Simulation summary

We ran GGA-PBEsol on Mg5S4Te (I-4m2) and found that its energy of formation is -1.3 eV/atom.